crystal  space group  functional  result
cubic Er1 Hg2 Mg1(110)  Fm-3m  LDA  specific surface energy 1.14 J m⁻²
cubic In3 S4  Fd-3m  r2SCAN  enthalpy of formation -0.68 eV atom⁻¹
monoclinic Ge1 Si4 Sn1  P2/m  r2SCAN  bulk modulus B 75 GPa
monoclinic As1 Bi1 O2 S1  P21/c  r2SCAN+D4  volume per atom 18.5 Å³ per atom